Hf3ScN4 (space group Pm-3m, #221) by the RPA on the rivals' mixture (on r2SCAN's orbitals) -> ΔE_RPA relative to the competing phase mixture 9 meV per atom
Hf2B3 (space group Cmcm, #63) by the RPA on the rivals' mixture (on r2SCAN's orbitals) -> ΔE_RPA relative to the competing phase mixture 16 meV per atom